| formula | space group | functional | work function [eV] |
|---|---|---|---|
| In₂Se(022̄1) surface | P3̄m1, no. 164 | r2SCAN+rVV10 | 3.76 |